Computed values

## rhombohedral AgBiSe$_2$
r²SCAN results
static dielectric constant ε$_0$: 84

## LaBiSb2O8 [C2]
r²SCAN results
static dielectric constant ε$_0$: 18

## Sc$_2$CBr$_2$ [R$\bar{3}$m]
r2SCAN+rVV10 results
static dielectric constant ε$_0$: 21

## Nd$_6$Ti$_8$O$_{25}$ [P$\bar{1}$]
r²SCAN results
static dielectric constant ε$_0$: 51

## Tl2ThSn2Te5 [C2/m]
r2SCAN+rVV10 results
static dielectric constant ε$_0$: 94

## LiZnInS$_2$ [R3m]
r²SCAN results
static dielectric constant ε$_0$: 19

## Li2BAsO4 [Cc]
r²SCAN results
static dielectric constant ε$_0$: 5

## Tl$_2$HgSiTe$_4$ [I$\bar{4}$2m]
r2SCAN+rVV10 results
static dielectric constant ε$_0$: 27

## La$_3$LuSe$_6$ [Pnnm]
r2SCAN+rVV10 results
static dielectric constant ε$_0$: 19

## ordered Zr$_{0.5}$Ti$_{0.5}$O$_2$ [Pc]
r²SCAN results
static dielectric constant ε$_0$: 56
measured: Zr0.5Ti0.5O2 (disordered (high-temperature form), Pbcn): static permittivity = 43.8 (ceramic, at 8.2 GHz, 96% dense, quenched, cation-disordered)

## Pb$_3$IBrF$_4$ [I4mm]
r2SCAN+rVV10 results
static dielectric constant ε$_0$: 48

## NaZrHO$_2$ [P4mm]
r2SCAN+rVV10 results
static dielectric constant ε$_0$: 26